Calculated properties

A neutral Mg antisite on the Pt site (next to 4 Al and 8 Pt) in MgPt₆Al in #123 (32-atom host supercell, chemical potentials taken from the elemental phases) was studied in DFT-PBEsol, where its formation energy E_f equals -0.80 eV.

Within DFT-PBEsol, a neutral In-on-As antisite (site 3 of 3) in InGa5As3Sb3 in Pm (24-atom cell, from the pure elements) (remark: doubtful) is found to have a formation energy E_f of 1.51 eV.